Simulation summary

At the rev-vdW-DF2 level, the reaction TiCpCl3* → TiCpCl2* + Cl* on Al-terminated γ-TiAl(110) precovered with 19.0 Ti per nm² (1.37 nm² cell) (remark: the surface itself rearranges; the layer rearranges into a lower form than its reference) shows a Ti-Cl bond length in the transition state (breaking bond) of 2.94 Å, a modulus of the imaginary harmonic frequency of the transition structure on a rigid slab of 92 cm-1 and a ZPE difference between transition state and initial state of -0.02 eV.